Q: What does DFT-LDA give for the (110) surface of YSO (space group Cmce) (5.1 Å film)?
A: The EA is 2.6 eV.

Task: estimate the GAM result for the (11-20) face of RaPbTeO₆ (space group P312) (8.3 Å thick layer).
Answer: EA 5.2 eV

Q: What does hybrid DFT (HSE06) give for the (11-20) face of LuSF (space group R-3m) (5.8 Å thick layer)?
A: The EA is 2.3 eV.

Task: estimate the DFT (r2SCAN) result for the (010) surface of Ge3Se4 (space group C2/m) (5.6 Å film).
Answer: EA 4.5 eV

Q: What does HSEsol give for the (010) face of LiMgInO₃ (lithium magnesium indium oxide) (space group Imm2) (6.4 Å thick layer)?
A: The EA is 2.6 eV.

Task: estimate the hybrid DFT (HSE06) result for the (010) face of CuGa₂AsSe₂ (space group Cmc2₁) (10.3 Å thick layer).
Answer: EA 3.8 eV

Task: estimate the hybrid DFT (HSE06) result for the (11-20) face of BaLaNO (space group R3m) (5.7 Å thick layer).
Answer: EA 1.2 eV

Task: estimate the DFT (PBEsol) result for the (110) surface of CaCoTeO5 (space group C2/c) (10.1 Å film).
Answer: EA 4.4 eV

Q: What does rVV10 give for a freestanding sheet of YHBrI (space group P-3m1) (2 layers thick)?
A: The EA is 3.2 eV.

Q: What does DFT-LDA give for the (11-20) face of Al₄PAsSb₂ (space group P3m1) (8.3 Å thick layer)?
A: The EA is 4.1 eV.

Task: estimate the DFT (PBEsol) result for the (110) face of SnSi₂Ge₃ (space group C2/m) (hydrogen-terminated film, 7.9 Å thick).
Answer: EA 3.6 eV

Q: What does optB88-vdW give for the (11-20) face of Y₂SSeH₂ (space group P-3m1) (3.8 Å thick layer)?
A: The EA is 4.6 eV.

Task: estimate the mBEEF result for the (001) face of KTlCl₄ (potassium thallium chloride) (space group I4₁/a) (11.3 Å thick layer).
Answer: EA 5.2 eV

Q: What does DFT-LDA give for a freestanding sheet of Ga₆Te₃SeS₂ (space group Cm) (1-layer) (remark: doubtful)?
A: The EA is 3.9 eV.

Task: estimate the DFT (r2SCAN) result for the (110) face of BeZnS₂ (beryllium zinc sulfide) (space group Pmn2₁) (9.7 Å thick layer).
Answer: EA 3.4 eV

Task: estimate the HISS+SOC result for the (110) face of ordered NaBr₀.₂I₀.₈ (space group I4/mmm) (12.7 Å thick layer).
Answer: EA 1.8 eV

Q: What does vdW-DF3-opt1 give for the (100) face of Cd₂HgS₂Te (space group I-4m2) (6.5 Å thick layer)?
A: The EA is 4.6 eV.

Task: estimate the DFT (PBEsol) result for the (0001) face of InSnI₃ (indium tin iodide) (space group R-3) (7.8 Å thick layer).
Answer: EA 3.0 eV

Task: estimate the DFT (PBEsol) result for the (110) face of Cs₂TlMnCl₆ (cesium thallium manganese chloride) (space group Fm-3m) (7.5 Å thick layer).
Answer: EA 5.2 eV

Task: estimate the hybrid DFT (HSE06) result for the (010) surface of TlHfS2F (space group P21/m) (12.7 Å film).
Answer: EA 3.9 eV

Q: What does HISS give for the (11-20) face of PbSnPo₂ (space group R-3m) (9.2 Å thick layer)?
A: The EA is 3.9 eV.

Q: What does optB88-vdW give for a freestanding sheet of SrCdAsI (space group R-3m) (1-layer)?
A: The EA is 5.0 eV.

Q: What does HSE06@PBE give for a (001) surface slab of KHgSe (potassium mercury selenide) (roughly 7 angstroms thick, using the ordered phase's crystallographic axes, outermost potassium atoms replaced by rubidium)?
A: The EA is 1.6 eV.

Q: What does hybrid DFT (HSE06) give for the (11-20) surface of Cd3HgS2Se2 (space group R3m) (8.4 Å film)?
A: The EA is 4.2 eV.